## Rh(hfac)(CO)2 adsorbed on Rh(111) precovered with 0.6 hfac per nm², 1.57 nm² cell, hfac: hexafluoroacetylacetonate
rev-vdW-DF2 results
longest carbon-carbon bond length in the adsorbate: 1.55 Å
longest C–F bond in the adsorbed species: 1.36 Å

## pristine W(110), surface W atom (bonded to 10 W, and to Co of the adsorbate; level with the adsorbate-free surface's top heavy atom; one of 4 alike) beside the adsorbed product of the step CoCp2 → Co(C5H5)* + C5H5*, adsorbed at an areal density of 0.88/nm²
r2SCAN on r2SCAN+rVV10 geometries results
remark: the product may have lower forms
ground-state q_Bader(W): 0.11 e
net Bader charge of the core-ionized tungsten atom, core-hole charge included: -0.51 e
highest minus lowest initial-state W 4f7/2 core-level shift (CLS) among like atoms: 0.08 eV

## hydroxylated α-Al2O3(0001) (15.3 bridging OH/nm²), Al atom (in C6H14AlO2; bonded to 2 O, and to 3 O of the surface) of the adsorbed product of the step O-H* + Al(OiPr)3 → O-Al(OiPr)2* + iPrOH, adsorbed at an areal density of 0.73/nm²
r2SCAN ΔSCF on r2SCAN+rVV10 geometries results
remark: not checked against measurements; the product may have lower forms
core-level Al 2p3/2 binding-energy shift (relative to Al bonded to 3 O in gaseous Al(OiPr)3): -1.96 eV
initial-state part of the Al 2p3/2 shift (relative to Al bonded to 3 O in gaseous Al(OiPr)3): -1.00 eV
final-state (screening) part of the Al 2p3/2 shift (relative to Al bonded to 3 O in gaseous Al(OiPr)3): -0.96 eV

## amorphous SiO2 (OH/Si = 1/6, modeled as Si36O75H6), one NO molecule, most stable location in one simulation box, center-to-nearest-atom distance in undisturbed glass: 3.19 Å, shortest contact: N···O 2.99 Å
r2SCAN+rVV10 results
remark: not checked against measurements; the glass is a bond-switching model; the search can miss sites where the gas takes an electron or reacts
incorporation energy E_inc (free-gas reference, negative means bound): -0.34 eV
zero-point energy correction to the solution energy: 0.02 eV

## gaseous MnCp(CO)(NCMe), name: (acetonitrile)(carbonyl)(cyclopentadienyl)manganese
r2SCAN-D4//ωB97X-D3(BJ) results
remark: not checked against measurements; a ground state's spin is unsure; this method's vertical and adiabatic electronic energies are in an impossible order, so at least one is poor
vertical IE: 6.05 eV
AIE: 6.08 eV

## ZrSSe on SnSe2 with the S plane at the interface (S-Zr-Se upward), AbC AbC stacking, site order bottom to top, uppercase = anion, coherently strained layers
HSE06 on r2SCAN+rVV10 geometries results
remark: not checked against measurements
calculated band gap E_g: 1.34 eV

## reaction of TiF3-NHTi(OH)3 (a model cluster for the oxidized titanium nitride surface) with H2O2 in water that breaks the Ti–N bond without O–O cleavage, explicit solvation by 3 further H2O, 1 mol dm⁻³ etchant, mechanism in which the metal first coordinates the new ligand
LC-ωPBE-D3(BJ)/SMD//B3LYP-D4 results
remark: this method missed its lab check; includes the metal's uptake of water; the metal may hold too few waters; forms with a further bridge, which can be much lower, were left out
G(INT3) − G(separated reactants) at 25 °C with the bond intact and a new non-water group bound to the metal: -98.3 kJ mol⁻¹
fourth transition-state free energy with respect to infinitely separated reactants (titanium–nitrogen bond cleavage, 25 °C): -76.7 kJ mol⁻¹
relative Gibbs energy of the post-reaction complex (25 °C, separated reactants as zero): -172.9 kJ mol⁻¹

## gas-phase protolysis SiH3N(CH3)2 + CH3C(O)OH → SiH2(N(CH3)2)(OC(CH3)(O)) + H2
ωB97X-D3(BJ) results
d(Si–O) of the new bond in the first product: 1.71 Å
Si–O Mayer bond order in the first product (new bond): 1.02
net atomic charge of Si in the first product by Hirshfeld partitioning: 0.42 e
H–H bond distance (new bond, second product): 0.76 Å
Mayer bond order of the new H-H bond in the second product: 1.00

## wurtzite ZnO (space group P63mc), Cu on Zn's site next to interstitial Li, charge +1, spin 1/2, about C1 symmetry, nucleus: Li with 3 O at 1.87 to 1.97 Å, 1 Cu at 2.41 Å and 5 Zn at 2.41 to 2.54 Å, part of the defect, 2.41 Å from the atom with the most spin
HSE06 results
a_iso(⁷Li): -1.01 MHz
axial component b of the ⁷Li hyperfine tensor (A∥ = A_iso + 2b): 1.65 MHz
⁷Li quadrupolar coupling constant C_Q: -0.17 MHz
atomic spin population (Voronoi partitioning): -0.003 electrons

## low quartz (silicon dioxide), Mg_Si–N_O pair, ground-state structure at each charge state q
DD-r2SCAN results
remark: the supercell may bias an open shell's anisotropy; not checked against measurements
lowest diagonal component of the elastic dipole tensor in its principal axes, for charge state +2 and a Fermi level at the valence band edge (positive if it swells the crystal): -4.7 eV
middle principal elastic dipole moment at charge +2, Fermi level at VBM (sign convention: positive expands the crystal): 0.2 eV
elastic dipole tensor, max. principal value (q = +2, E_F at VBM, > 0 for expansion): 7.6 eV

## h-boron nitride (space group P63/mmc, No. 194), Be_B center, N↑ − N↓ equivalent to 1 μB at q = 0 and 0 μB at q = -1
HSE06 + one-dimensional multiphonon theory results
remark: from an extrapolated curve; near or past the s-wave limit, so it only shows fast capture; such values missed their lab check badly, and real capture can be far faster
hole-capture cross section of the -1 charge state at 300 K, direct multiphonon process: 2.8e-13 cm²
hole-capture cross section of the -1 charge state at 150 K, direct multiphonon process: 5.5e-13 cm²
hole-capture cross section of the -1 charge state at 450 K, direct multiphonon process: 1.9e-13 cm²
direct multiphonon hole capture coefficient at 300 K for the defect in charge state -1: 2.1e-06 cm³/s
activation energy of the hole capture cross section near 300 K for charge state -1: -0.03 eV

## initially bare Si(111), with adatoms and rest atoms (2×2), then modified (added H: 15.6 per nm²), recoil ejection of SiH3 from the surface, T = 0 K, supercell area 1.54 nm², one trajectory following a 3.928 eV outward normal recoil of the whole SiH3 species, with its Si atom 0.73 Å deeper than the topmost atom and 1 Si–Si bond to the surface
r2SCAN molecular dynamics results
ΔE_pot at 12.38 fs: 0.80 eV
ΔE_pot at 22.9 fs: 1.54 eV
ΔE_pot at 38.3 fs: 2.27 eV
ΔE_pot at 60.3 fs: 2.95 eV
ΔE_pot at 93.3 fs: 3.53 eV

## parallel bilayer of H-WTe2 on GaS in AbbA BcB stacking, site order bottom to top, uppercase = anion, coherently strained layers
HSE06 on r2SCAN+rVV10 geometries results
remark: not checked against measurements
valence band edge E_v(K) relative to the vacuum above the top surface: -5.015 eV
wavefunction weight on layer 1 from the bottom at the valence band edge E_v: 0.00 %
wavefunction weight on layer 2 from the bottom at the valence band edge E_v: 100 %
vacuum-aligned CBM at K (top-side vacuum reference): -3.615 eV
layer-resolved CBM weight (layer 1, numbered bottom to top): 0.00 %
layer-resolved CBM weight (layer 2, numbered bottom to top): 100 %

## SnF4(001), reaction Sn(NH2)* + 3 F* → Sn vacancy + SnF3(NH2)(g) at a top Sn atom (originally bonded to 6 F), 1.65 nm² cell
RPBE//r2SCAN+rVV10 results
remark: not checked against measurements
E_des(etch product): 1.63 eV

## HZO (space group Pc, No. 7), Mg_Hf–W_Hf pair, polar orthorhombic phase, Hf and Zr in alternate (001) planes, charge -2, spin 1, about C1 symmetry, nucleus: Zr with 7 O at 2.03 to 2.26 Å, 3.4 Å from the atom with the most spin
PBEsol on HSE06 geometries results
remark: hardly checked against measurements for such a metal; the isotropic part is numerically unsure by about 3 MHz; the isotropic part lacks core polarization
isotropic hyperfine parameter a for zirconium-91: -9.16 MHz

## monoclinic zirconium dioxide, La_Zr–N_O pair, charge +3, spin 1/2, on the O site with 3 Zr at a mean 2.09 Å, about C1 symmetry, nucleus: Zr with 7 O at 2.02 to 2.30 Å and 1 N at 2.58 Å, 2.58 Å from the atom with the most spin
DD-PBE0 on HSE06 geometries results
remark: the isotropic part lacks core polarization
b(⁹¹Zr) (axial hf coupling, A∥ = a + 2b): -1.37 MHz

## m-Hf0.5Zr0.5O2 (P21/c) with 3.12% N and 3.12% F on the anion sublattice, fully relaxed Hf16Zr16O60N2F2 supercell, one special quasi-random structure
LDA results
remark: not checked against measurements
relative energy (polar Pca2_1 phase = 0): -50.4 meV per formula unit

## MgAl2O4 in the amorphous state, one He atom, at one cell's bottleneck, in a ring of 3 Al, 1 Mg and 4 O atoms, centred 1.79 Å from the nearest atom of the undisturbed glass, closest contact He to Al 1.87 Å, at the transition state
r2SCAN+rVV10 results
remark: a learned potential made the glass
harmonic vibrational frequency of the guest's highest mode with the glass atoms frozen: 830 cm^-1
ω_harm of the guest (2nd highest mode, fixed host): 690 cm^-1

## Ni2Al3 (space group P-3m1, No. 164), unsupported (11-20) film with a thickness of 0.8 nm, made, 4-layer slab at 300 K, current in the [0001] direction
RPBE on rescaled r2SCAN geometries results
remark: not checked against measurements
conductance per unit width in the ballistic limit (Fermi energy shifted by -0.2 eV): 7.13 G₀/nm
conductance per unit width in the ballistic limit (Fermi energy shifted by -0.1 eV): 6.55 G₀/nm
conductance per unit width in the ballistic limit (Fermi energy shifted by +0.1 eV): 6.60 G₀/nm
conductance per unit width in the ballistic limit (Fermi energy shifted by +0.2 eV): 6.54 G₀/nm

## step in which adsorbed cyclo[CH2CH2CH2CH2CH2CH2CH2CH] gives up H to the Al/Cu-terminated η2-CuAl(001) surface (axes b < c < a), leaving cyclo[CH2CH2CH2CH2CH2CH2CHCH]*
harmonic transition-state theory on rev-vdW-DF2 results
remark: this method missed its lab check on barriers
log10 of the rate constant of the forward reaction in s⁻¹ at 200 °C: 3.2
log10 of the rate constant of the forward reaction in s⁻¹ at 300 °C: 4.9
log10 of the rate constant of the forward reaction in s⁻¹ at 400 °C: 6.2
log10 of the reverse rate coefficient in s⁻¹ per surface site at 300 °C, for unit coverages of the reacting species: 5.4

## C2H5 adsorbed on Ru(0001) precovered with 2.9 tmm per nm², 1.02 nm² cell, tmm: trimethylenemethane
rev-vdW-DF2 results
minimum adsorbate–surface C–Ru distance: 2.19 Å
minimum adsorbate–surface H–Ru distance: 1.96 Å
longest C–H bond in the adsorbed species: 1.16 Å
C-C bond length of the adsorbed species: 1.53 Å

## YAl3N4 (space group Cm, No. 8), Pd_Y center, chemically ordered alloy
r2SCAN with HSE06 band edges results
remark: less sure for a partly filled d or f shell; the host's gap may be too narrow
trap level E_t − E_v (-1/-2): 2.97 eV
trap depth E_c − E_t (-1/-2): 0.74 eV

## monoclinic HfO2(001) between Ti3AlC(001) electrodes, Ti atom (bonded to 2 C at 2.19 to 2.21 Å, 3 Al at 2.64 to 2.93 Å and 1 Hf at 3.23 Å; bonded to the added C; in the electrode's outer plane) at C on O's site (1.5 Å outside the electrode's outer plane) in a stack
r2SCAN results
remark: one small model of the interface; atoms move off their sites; the stack's own moments are left out
q_Bader(Ti) in the ground state: 1.08 e

## MgO(111) surface carrying 13.1 bridging OH groups per nm², band of the C-H stretch of CH3 bonded to N (mixed with the antisymmetric C-H stretch of CH3 bonded to N; the 2nd highest in wavenumber of 3 such; 5 modes per cell) at the reacting site after the step O-H* + Hf(NMe2)4 → O-Hf(NMe2)3* + HNMe2, slab model with a cell area of 0.9 nm²
PBEsol results
remark: the product may have lower forms
average length of the stretching bonds: 1.114 Å

## interstitial H near the Al2SiO5/GaN(0001) interface, 5.0 Å from interface 1 into the amorphous Al2SiO5 layer, Ga-polar GaN(0001) in contact with a-Al2SiO5, +1 charge state bonded to 1 O, -1 charge state bonded to 1 Si
HSE06 results
remark: one site in one model; the H stays a proton, with its electrons on the stack's own atoms
net magnetic moment (spin only) in charge state 0: 1 μB
shortest bond length of the H atom, to O, charge state 0: 1.038 Å
q_IAO(H), charge state 0: 0.30 e
largest Hirshfeld atomic magnetic moment, on Si, in charge state 0: 0.38 μB

## 3C-silicon carbide (space group F-43m, No. 216), Al_Si–N_C pair, ground-state structure at each charge state q
DD-r2SCAN results
remark: not checked against measurements
relaxation volume of the defect with charge 0: 0.5 Å^3
strain derivative of the formation energy in charge state 0 under tensile biaxial strain in the (001) plane: -9 meV/%
strain derivative of the defect formation energy for uniaxial stress along [110] (tensile strain positive), charge state 0, minimum over defect orientations: -6 meV/%
dE_f/dε for uniaxial stress ∥ [110] (ε > 0 in tension, q = 0, max. over orientations): -3 meV/%

## NH2 adsorbed on Ir(111) precovered with 1.9 (Cp) per nm², 1.61 nm² cell
optB88-vdW//rev-vdW-DF2 results
remark: the same calculation in rev-vdW-DF2 missed its lab check on clean surfaces; the layer rearranges into a lower form than its reference; the clean surface's cell may differ in width
ΔE_ads relative to the clean surface (positive = weaker adsorption): 0.28 eV

## gas-phase abstraction Si(CH3)3(N(CH3)2) + Br → Si(CH3)3(N(CH2)(CH3)) + HBr
r2SCAN-D4//ωB97X-D3(BJ) results
298 K reaction enthalpy: -4.4 kJ mol⁻¹

## amorphous InGaO_x (In/Ga = 1/2), O atom (neighbours Ga at 1.86 Å (which has 3 O), Ga at 1.87 Å (4 O), Ga at 2.33 Å (5 O); 3.0 Å from the defect) at an O vacancy with one H 3.7 Å away (charge 0; as H on metal; the missing O was bonded to 3 Ga; the metals nearest to the vacant site are Ga at 1.7 Å, In at 2.2 Å, In at 2.3 Å, In at 3.0 Å and Ga at 3.4 Å)
r2SCAN results
remark: a learned potential made the glass; this form is never the stable one in HSE06
integrated s spin density within the atom's PAW sphere: 0.002 electrons
p component of the local spin magnetization in the PAW sphere: 0.036 electrons

## the reaction SiH2Cl2* → SiH2Cl* + Cl* on Si-terminated MnP-type RhSi(011) (axes b < a < c) precovered with 8.8 Cl per nm², 1.58 nm² cell
harmonic transition-state theory on r2SCAN+rVV10//rev-vdW-DF2 results
remark: the same calculation in rev-vdW-DF2 missed its lab check on clean surfaces' barriers
log10 of the rate constant of the forward reaction in s⁻¹ at 200 °C: -7.9
log10 of the rate constant of the forward reaction in s⁻¹ at 300 °C: -4.5
log10 of the rate constant of the forward reaction in s⁻¹ at 400 °C: -2.1
log₁₀ of the reaction probability per gas-surface collision at 300 °C, without blocking by the layer: -17.7

## amorphous In-Ga-Zn-O (In:Ga:Zn = 1:3:2), O atom (bonded to 1 In, 1 Ga and 1 Zn; 3.10 Å from the defect) at interstitial H (charge -1; as H on metal; nearest metals Zn at 1.8 Å, In at 2.0 Å, Zn at 2.6 Å, Ga at 2.8 Å and Ga at 2.9 Å)
LAK on r2SCAN geometries results
remark: such values missed their lab check; a learned potential made the glass; usually not the lowest form at this charge
¹⁷O NMR quadrupolar coupling parameter C_Q: 4.22 MHz

## reaction of the OH⁻ anion with GaF2(H2O)–NHGa(OH)2(H2O) (model compound for GaN) that cleaves the Ga–N linkage in water, 3 more waters included explicitly, 1 mol dm⁻³ etchant, proceeds by hydrolysis
B3LYP-D4/C-PCM results
remark: this method missed its lab check; the metal has fewer neighbors than in many solids, so may react far more easily than its film; the metal may hold too few waters; ωB97M-V's barriers on metals are below measured ones; forms with a further bridge, which can be much lower, were left out
Gibbs free energy at 25 °C of the upper point relative to the lower point (points taken from the ωB97M-V barrier): 52.7 kJ mol⁻¹